DFT results

According to LAK on r²SCAN geometries, a Zn atom (bonded to 5 O at 1.98 to 2.25 Å) in InGaZnO₄ quenched into the amorphous state at 3 K ps⁻¹ (sample 7, generated by quenching, no defect introduced) (remark: such values missed their lab check; a learned potential made the glass) has a C_Q(⁶⁷Zn) of 14.5 MHz.